Simulation summary

Formula; Space group; Case; Functional; Remark; Density of electronic states g(E) within roughly 0.2 eV on either side of the Fermi level [states/eV per atom]
CaMgLa2; P4mm; (110) surface, 5.2 Å film; PBEsol; -; 1.448
ordered Sb2Se1.5Te1.5(010); Immm; 6.0 Å film; HISS; doubtful; 0.566